First-principles data

Task: estimate the DFT (r2SCAN) result for PbNbO3 (Pm-3m, No. 221).
Answer: DOS within ~0.2 eV of EF 0.395 states/eV per atom

Q: What does hybrid DFT (HSE06) give for YPd2Al (P6_3/mmc, No. 194) ((0001)-plane biaxial strain: +2%)?
A: The DOS within ~0.2 eV of EF is 0.479 states/eV per atom and the average in-plane stress (tensile positive) is 3.485 GPa.

Task: estimate the DFT (PBEsol) result for Ni3Sn-type Ti3In ((0001)-plane biaxial strain: +0.5%).
Answer: DOS within ~0.2 eV of EF 0.992 states/eV per atom, energy difference ΔE with respect to the unstrained lattice 0.107 meV per atom and average in-plane stress (tensile positive) 1.146 GPa

Q: What does WC give for Hf2Al (Cmcm, No. 63)?
A: The DOS within ~0.2 eV of EF is 0.794 states/eV per atom.